We ran r²SCAN on HSE06 geometries on La on Hf's site in HfO2 in Pca21 (charge +2, spin 3/2, about C1 symmetry, nucleus: O with 2 Hf at 2.01 to 2.12 Å, 1 O at 2.29 Å and 1 La at 2.48 Å, 2.29 Å from the atom with the most spin) (remark: a lower, rearranged state exists; the ground state is unsure; the defect's images may have set the spin's place; the electron may be partly the host's own) and found that its e²qQ/h for ¹⁷O is -5.55 MHz and its Voronoi spin population of the atom is 0.359 electrons.